First-principles data

Calculations on an iron dopant on a zirconium site in monoclinic ZrO$_{2}$ (charge +2, spin 3, about C1 symmetry, nucleus: Zr with 7 O at 2.04 to 2.28 Å, 3.13 Å from the atom with the most spin) with HSE06 (remark: hardly checked against measurements for such a metal; the isotropic part is numerically unsure by about 3 MHz; the isotropic part lacks core polarization) yield an isotropic component of the ⁹¹Zr hyperfine tensor of -2.52 MHz.

Calculations on a germanium dopant on a hafnium site in ordered Hf$_{0.5}$Zr$_{0.5}$O$_{2}$ (Pc) (polar orthorhombic phase, Hf and Zr in alternate (001) planes, charge +1, spin 1/2, about C1 symmetry, nucleus: Zr with 7 O at 2.01 to 2.39 Å, 2.39 Å from the atom with the most spin) with r2SCAN on HSE06 geometries (remark: the isotropic part is numerically unsure by about 3 MHz; the isotropic part lacks core polarization; in a test radical the isotropic part was over 25% off the all-electron value) yield an isotropic component of the ⁹¹Zr hyperfine tensor of 2.77 MHz.